Calculated properties

LiY2AlO (P4/mmm, no. 123) / r²SCAN / net magnetic moment μ 0.00 μ_B/atom
ZrZn2Sn (P4/mmm, no. 123) / r²SCAN / V/N 18.1 Å3/atom